DFT results

* orthorhombic ordered TiSi<sub>0.5</sub>Ge<sub>1.5</sub> (space group Amm2): SCAN enthalpy of formation -0.30 eV per atom
* monoclinic ordered AlSb<sub>0.6</sub>As<sub>0.4</sub> (space group Cm): r2SCAN meta-GGA enthalpy of formation -0.39 eV per atom
* tetragonal Ti<sub>3</sub>Fe<sub>2</sub>Ga (space group P4/mmm): vdW-DF-cx enthalpy of formation -0.46 eV per atom
* trigonal In<sub>4</sub>Al<sub>2</sub>PAs<sub>5</sub> (space group P3m1): DFT-LDA enthalpy of formation -0.27 eV per atom